Simulation summary

C vacancy with added 3 H near the interface of SiO2 on the polar faces of 4H-SiC, interface 1 (SiO2 on the silicon face, (0001), of 4H-SiC), 3.8 Å into the 4H-SiC
functional: TASK
remark: one site in one model; the same calculation in HSE06 missed its lab check
+1/0 CTL referenced to the 4H-SiC VBM: 1.86 eV
0/-1 CTL referenced to the 4H-SiC VBM: 2.27 eV